Simulation summary

- trigonal Ga3AlSe3S (P3m1, #156), under an applied pressure of 1.5 GPa: PBEsol+D3(BJ) cell volume per atom 21.8 Å³ per atom
- Ca2TeF2 (P-3m1): MACE-MPA-0 (machine-learned potential) cell volume per atom 21.3 Å³ per atom
- orthorhombic Li3NpS4 (Fmmm, #69): HSE06 (remark: doubtful) calculated bandgap 0.81 eV
- tetragonal Ru2CoNiAl4 (P4mm, #99): LAK D(E) averaged from about 0.2 eV below to about 0.2 eV above E_F 0.473 states/eV per atom
- monoclinic C6Br6 (P21/c, #14), in the unit cell of C6I6: optB88-vdW electron effective mass m* 0.74 m_0
- rhombohedral La2Fe17 (R-3m, #166): HSE06 D(E) averaged from about 0.4 eV below to about 0.4 eV above E_F 0.430 states/eV per atom, spin polarisation in the vicinity of the Fermi level -41.75 %, largest atomic spin magnetic moment 3.018 μ_B
- orthorhombic V2NiAl2B2 (Cmmm, #65): PBEsol cell volume per atom 10.5 Å³ per atom
- orthorhombic Al2AsSb (Aem2, #39), in the unit cell of Ga2AsSb: r2SCAN calculated bandgap 1.32 eV
- Ni2Co4Al3 (P-3m1), on the lattice of Ti2Co4Al3: SevenNet-l3i5 (machine-learned potential) elastic stiffness coefficient c11 215.0 GPa, elastic stiffness coefficient c12 88.55 GPa, elastic stiffness coefficient c13 58.62 GPa, elastic stiffness coefficient c33 185.8 GPa, elastic stiffness coefficient c44 27.52 GPa
- rock-salt GaTe (Fm-3m): TASK D(E) averaged from about 0.2 eV below to about 0.2 eV above E_F 0.349 states/eV per atom, ⟨v_F⟩ 12.59 10⁵ m/s
- rutile vanadium dioxide: TPSS magnetic moment per atom 0.33 μ_B/atom
- orthorhombic MgZn5S6 (C222, #21): PBEsol cell volume per atom 19.8 Å³ per atom
- TiNb3B4 (Pmm2): PBEsol minimum optical phonon frequency ω_min at the Γ point (imaginary modes negative) 161.6 1/cm
- Na2NiCrF7 (Imma), -1.5% biaxial strain in the (001) plane, other dimensions held: PBEsol (remark: doubtful) directionally averaged hole effective mass (harmonic mean) 5.986 m_0
- SnPb4S3Se2 (I4/mmm): r2SCAN electron effective mass m* 0.15 m_0
- PtNi4In (P-6m2): SevenNet-l3i5 (machine-learned potential) (remark: without LO-TO splitting) highest phonon wavenumber at q = 0 (without LO–TO splitting) 240 1/cm